Computed values

DD-RSH-CAM with spin-orbit coupling predicts that NbZrO3N (space group P-1, no. 2) has a calculated band gap of 3.6 eV.

DFT (r2SCAN) predicts that MoN (space group P6_3/mmc, no. 194) has a phonon-limited resistivity at 300 K along the best direction of 14.03 μΩ cm.

r²SCAN+rVV10 gives Ga2AgNaTe4 (space group I-42m, no. 121) a volume of 32 Å³/atom.

DFT (r2SCAN) gives CaSi2B2O8 (space group P-1, no. 2) a formation energy of -2.8 eV/atom.